HSE06+SOC predicts that holes in 6H-cadmium iodide (P3m1, #156) has a Seebeck coefficient at 600 K (doping 1e+18 per cm³) of 688 μV/K, a Seebeck coefficient at 600 K (doping 1e+19 per cm³) of 490 μV/K, a Seebeck coefficient at 600 K (doping 1e+20 per cm³) of 302 μV/K and a Seebeck coefficient at 600 K (doping 1e+21 per cm³) of 141 μV/K.